Computed values

pristine Ru(0001), RuO4 adsorbed on a full inhibitor layer of ethanethiol (bound by EtSH → C2H5S* + ½ H2; 6.3 per nm²), less one molecule per cell,, 1.57 nm² of surface per supercell by rev-vdW-DF2//r²SCAN+rVV10 (remark: not checked against measurements; its electronic state is in doubt; the inhibitors move aside, over an unknown barrier) -> molecular adsorption energy, E(surface + molecule) − E(surface) − E(molecule) -2.76 eV